Formula & System & Functional & Remark & Result \\
\hline
Ir(CH2CHCH2)3* → Ir(CH2CHCH2)2(CH2CCH2)* + H* on Ir(111) precovered with 1.9 CH2CHCH2/nm² & 1.61 nm² of surface per periodic cell & r²SCAN+rVV10//rev-vdW-DF2 & the same calculation in rev-vdW-DF2 missed its lab check on clean surfaces' barriers; any barrier to entering the layer is left out & TS energy vs. gas-phase reactant -1.10 eV \\
MoOF4* dissociation to MoOF3* + F* on Al/Mo(110) with 14.3 Al atoms/nm² & 1.12 nm² of surface per periodic cell & RPBE//rev-vdW-DF2 & - & TS energy vs. gas-phase reactant -1.83 eV; TS energy shift, covered minus clean surface, gas-referenced -0.19 eV \\
elementary step Si3H8(ads) → SiH3SiHSiH3(ads) + H(ads) on CsCl-structured RuSi(110) terminated by both Ru and Si, at CO precoverage of 6.2 nm⁻² & 0.97 nm² of surface per periodic cell & r²SCAN+rVV10//rev-vdW-DF2 & the same calculation in rev-vdW-DF2 missed its lab check on clean surfaces' barriers; the barrier may be too high, as the path starts above the reactants' lowest state & TS energy vs. gas-phase reactant -0.53 eV; TS energy shift, covered minus clean surface, gas-referenced 3.02 eV \\
reaction Rh(CH2CHCH2)(CO)2* → Rh(CH2CHCH)(CO)2* + H* on Si-terminated MnP-type RhSi(011) (axes b < a < c) precovered with 3.8 CH2CHCH2 per nm² & 1.58 nm² of surface per periodic cell & optB88-vdW//rev-vdW-DF2 & the same calculation in rev-vdW-DF2 missed its lab check on clean surfaces' barriers; the layer has a lower arrangement that the search missed; the barrier may be far too high, as the path may not begin at the reactant's lowest pose; the barrier may be too low, as DFT didn't follow the whole path; any barrier to entering the layer is left out & TS energy vs. gas-phase reactant -0.30 eV \\
elementary step (CH3)2NNH2* → N(CH3)2* + NH2* over Ru(0001) in the presence of 9.8 preadsorbed CO species per nm² & 1.02 nm² of surface per periodic cell & rev-vdW-DF2 & this method missed its lab check on clean surfaces' barriers; the layer rearranges into a higher form than its reference, and a lower one may exist; any barrier to entering the layer is left out & TS energy vs. gas-phase reactant -0.45 eV \\
H loss from SiH2I2* to give SiHI2* and H* on the Si-terminated (110) facet of Mo3Si already carrying 5.9 I adatoms per nm² & 1.35 nm² of surface per periodic cell & RPBE//rev-vdW-DF2 & the layer rearranges into a higher form than its reference, and a lower one may exist; any barrier to entering the layer is left out & TS energy vs. gas-phase reactant 2.30 eV \\
decomposition of SiH2I2* to SiH2I* + I* on Ni/Si-terminated NiSi(111) preloaded with 5.2 I/nm² & 1.16 nm² of surface per periodic cell & rev-vdW-DF2 & this method missed its lab check on clean surfaces' barriers; the surface itself rearranges & TS energy vs. gas-phase reactant 1.07 eV \\
the reaction Al(CH3CH(CH2)CH3)3* → Al(CH3CH(CH2)CH3)2* + CH3CH(CH2)CH3* on Al/Ni-terminated NiAl(110) precovered with 1.8 acac per nm² & 1.64 nm² cell, acac: acetylacetonate & RPBE//rev-vdW-DF2 & - & TS energy vs. gas-phase reactant 1.98 eV; TS energy shift, covered minus clean surface, gas-referenced 1.12 eV \\